Computed values

## a-GaZnO (Ga:Zn = 5:1), O atom (bonded to 2 Ga and 1 Zn; 3.63 Å from the defect) at interstitial H (charge -1; as a hydroxyl; nearest metals Ga at 2.5 Å, Ga at 2.8 Å, Ga at 2.8 Å, Ga at 2.8 Å and Zn at 3.2 Å)
LAK on r²SCAN geometries results
remark: such values missed their lab check; a learned potential made the glass; metals trap two of the electrons
C_Q(¹⁷O): 5.37 MHz

## amorphous In-Ga-Zn oxide (In:Ga:Zn = 1:4:1), O atom (bonded to 2 In and 1 Ga; to 1 In and 2 Ga without the defect; 2.34 Å from the defect) at an O vacancy (charge +2; the missing O was bonded to 2 In and 1 Ga; nearest metals In at 2.3 Å, Ga at 2.7 Å, In at 2.8 Å, Ga at 3.1 Å and Ga at 3.3 Å)
HSE06 on r²SCAN geometries results
remark: such values missed their lab check; a learned potential made the glass
C_Q(¹⁷O): 4.20 MHz